Simulation summary

Q: What does HSE06 give for a N–N defect pair (N_O–N_O) in rutile germanium dioxide in P4_2/mnm (charge 0, spin 1, about C2h symmetry, nucleus: Ge with 5 O at 1.88 to 1.89 Å and 1 N at 1.94 Å, 1.94 Å from the atom with the most spin, mean of 2 alike)?
A: The quadrupole coupling eQVzz/h of ⁷³Ge is -15.0 MHz, the field-gradient asymmetry η is 0.31, the net spin on the atom (in its Voronoi cell) is -0.007 electrons, the net s spin on the atom (in its PAW sphere) is -0.005 electrons and the net p spin on the atom (in its PAW sphere) is -0.009 electrons.